Calculated properties

aqueous cleavage of the Ge-Si bond of Ge(OH)2-Si on an edge of a ten-atom cage cut from silicon and capped with H, as on a (100) face, with Si elsewhere (a cluster model of SiGe) by HF2⁻, 3 additional explicit water molecules, 1 M etchant, associative mechanism
functional: r2SCAN-D4/SMD//B3LYP-D4
remark: this method missed its lab check; the change with temperature is unreliable; ωB97M-V's barriers for Ge and SiGe are far above those from measured etch rates
log10 of the Eyring rate per bond in s⁻¹ (80 °C, 1 mol/L of etchant): -3.5

gaseous CoCp(chd), name: (1,3-cyclohexadiene)(cyclopentadienyl)cobalt
functional: binary-encounter-Bethe (BEB) theory on G0W0 levels//ωB97X-D3(BJ)
remark: not checked against measurements
total electron-impact ionization cross section at 50 eV: 30.2 Å²
total electron-impact ionization cross section at 70 eV: 32.2 Å²
total electron-impact ionization cross section at 100 eV: 31.7 Å²
total electron-impact ionization cross section at 200 eV: 25.9 Å²
total electron-impact ionization cross section at 500 eV: 15.7 Å²
total electron-impact ionization cross section at 1000 eV: 9.65 Å²

aqueous [Cu(C₆H₈N₃O₂)(H₂O)₄]⁺ ion, octahedral, doublet, ligand bound by 1 amine N and 1 ring N, protonated at ring N; ligand, in any protonation state: L-histidinate
functional: B3LYP-D4/C-PCM with no outer waters
O-H bond length of the most positive H: 0.971 Å
zero-point energy: 655.9 kJ/mol
coordination number of Cu: 6

gas-phase ion-pair formation e⁻ + BCl2(OtBu) → BCl2⁻ + OtBu⁺ (rearranged) + e⁻
functional: CCSD(T)//ωB97X-D3(BJ)
remark: not checked against measurements
thermochemical threshold energy at 0 K: 10.37 eV

amorphous gallium zinc oxide with an atomic Ga:Zn ratio of 1:1, O atom (bonded to 2 Ga and 1 Zn at 1.87 to 1.94 Å), quenched sample no. 7, free of defects
functional: LAK on r2SCAN geometries
remark: such values missed their lab check; a learned potential made the glass
quadrupole coupling C_Q of ¹⁷O: -3.32 MHz

single O atom inserted into amorphous Ta₅₀N₃₂O₁₈, over-cell mean, most stable site occupation 0.5 in equilibrium with triplet O₂ treated as an ideal gas
functional: DFT-r2SCAN
remark: not checked against measurements; the glass itself settled at a site, which makes this unsure; a most stable site has a host atom moved to another place, and a lower one may have been missed; a learned potential made the glass
log10 of the gas pressure in bar (25 °C): -135.9
log10 of the gas pressure in bar (100 °C): -106.6
log10 of the gas pressure in bar (400 °C): -54.8

gaseous HCNH, name: iminomethyl radical
functional: G0W0@ωB97X-D3(BJ)//ωB97X-D3(BJ)
remark: not checked against measurements
binding energy of occupied level 7 (counted from the highest, with levels of like energy grouped): 20.4 eV
binding energy of occupied level 8 (counted from the highest, with levels of like energy grouped): 21.1 eV
binding energy of occupied level 9 (counted from the highest, with levels of like energy grouped): 29.2 eV

the reaction CoH(PF3)4* → Co(PF3)4* + H* on Co/Si-terminated CoSi(100) precovered with 20.5 Co per nm², 1.56 nm² cell
functional: RPBE//rev-vdW-DF2
remark: it binds differently on the clean surface; the clean surface's value is doubtful
energy of the transition state less that on the clean surface, both relative to the gas: 0.28 eV

adsorbate-free Ta(110), Cl atom (bonded to 4 Ta of the surface) of reacted TaCl5 (split into Cl3Ta (on Ta) and 2 × Cl (on Ta)), surface coverage 0.81 nm⁻²
functional: r2SCAN ΔSCF on r2SCAN+rVV10 geometries
remark: not checked against measurements; other products may be lower
core-level Cl 2p3/2 binding-energy shift (relative to Cl bonded to Ta in gaseous TaCl5, a mean over 5 such atoms, after adding the adsorbate-free surface's work function): -1.20 eV
initial-state part of the Cl 2p3/2 shift (relative to Cl bonded to Ta in gaseous TaCl5, a mean over 5 such atoms, after adding the adsorbate-free surface's work function): 1.30 eV
final-state (screening) part of the Cl 2p3/2 shift (relative to Cl bonded to Ta in gaseous TaCl5, a mean over 5 such atoms, after adding the adsorbate-free surface's work function): -2.50 eV

monoclinic HfO2 (P21/c), Sc on Hf's site next to a vacancy of O, charge -1, on the O site with 4 Hf at 2.14 to 2.25 Å, atom: Hf with 6 O at 2.05 to 2.21 Å, 2.1 Å from the defect
functional: DFT-r2SCAN
remark: the vacancy's electrons may be shared out unevenly
Bader charge of Hf (ground state): 2.05 e
change in the Bader charge of Hf (from the perfect crystal): -0.60 e

diamond cubic Si (Fd-3m), Pt on Si's site next to Sn on Si's site, in its lowest form at each charge
functional: DD-r2SCAN
remark: the spin is unsure
transition level above valence band (+1/0): 0.38 eV
pressure coefficient of the transition level's height above the valence band (+1/0): -7 meV/GPa
pressure coefficient of the transition level's depth below the conduction band (+1/0): -10 meV/GPa

bare Ag(111) substrate, ordered monolayer of the thiol C11H25NS (R-SH → RS* + ½ H2, R = 11-aminoundecyl), 4.63 molecules/nm², 1 per cell
functional: rev-vdW-DF2
remark: not checked against measurements
work function of the uncoated surface: 4.77 eV